| formula | symmetry | case | functional | remark | result |
|---|---|---|---|---|---|
| Sc2PBi | P63/mmc | +1.5% biaxial strain in the (11-20) plane, other dimensions held | GGA-PBEsol | - | density of states within about 0.2 eV of the Fermi level 0.687 states/eV per atom; energy relative to the unstrained cell 5.254 meV/atom; mean in-plane stress, positive in tension 2.481 GPa |
| strontium gold phosphide SrAuP | P6̄m2, No. 187 | - | GGA-PBEsol | - | density of states within about 0.2 eV of the Fermi level 0.286 states/eV per atom; mean Fermi velocity 4.091 10⁵ m/s; shear modulus (Hill average) 37.82 GPa; Young's modulus (Hill average) 96.85 GPa; elastic constant C11 154.8 GPa; elastic constant C12 73.74 GPa |
| Ti₄IrCu₃ intermetallic | P4mm, No. 99 | - | LDA | - | density of states within about 0.2 eV of the Fermi level 0.713 states/eV per atom |
| Zr3N2 | R-3m | +1.2% uniaxial strain along [1-100] | r²SCAN | - | density of states within about 0.2 eV of the Fermi level 0.423 states/eV per atom; energy relative to the unstrained cell 1.994 meV/atom; uniaxial stress, positive in tension 3.715 GPa |
| InGaS2 | I4/mcm | - | sX-LDA | - | density of states within about 0.2 eV of the Fermi level 0.054 states/eV per atom |
| RuNi₂Cu intermetallic | P6̄m2, No. 187 | -2.25% [11̄00] uniaxial strain | HSE06 | - | density of states within about 0.2 eV of the Fermi level 0.628 states/eV per atom; mean Fermi velocity 5.006 10⁵ m/s |
| Al3 B2 P3 Sb2 | R3m, No. 160 | - | BLYP | - | density of states within about 0.2 eV of the Fermi level 0.113 states/eV per atom |
| CaRhZn intermetallic | Imma, No. 74 | - | r²SCAN | - | density of states within about 0.2 eV of the Fermi level 0.457 states/eV per atom; Drude plasma energy (mean over directions) 3.864 eV; resistivity times mean free path, ρλ (mean over directions) 16.60 10⁻¹⁶ Ω m² |
| magnesium platinum silicide MgPt₂Si₂ | C2/m, No. 12 | - | r²SCAN | - | density of states within about 0.2 eV of the Fermi level 0.259 states/eV per atom |
| CoMn₇ intermetallic | Fm3̄m, No. 225 | - | HSE12 | - | density of states within about 0.2 eV of the Fermi level 0.431 states/eV per atom; spin polarisation near the Fermi level -38.82 %; largest spin moment on one atom 4.452 μB |
| B20 NiSi | P213 | - | HSE06 | doubtful: the average over energy may be far from the value at the Fermi level itself, and can even change the other way | density of states within about 0.2 eV of the Fermi level 0.249 states/eV per atom |
| Ag₅In intermetallic | C2/m, No. 12 | - | HSE06 | - | density of states within about 0.2 eV of the Fermi level 0.252 states/eV per atom |